Computed values

[GGA-PBE] Ni2SrGe2 (I4/mmm, No. 139): net moment = 0.00 μB/atom
[r2SCAN+U] K2CrReO6 (Fm-3m): net moment = 0.00 μB/atom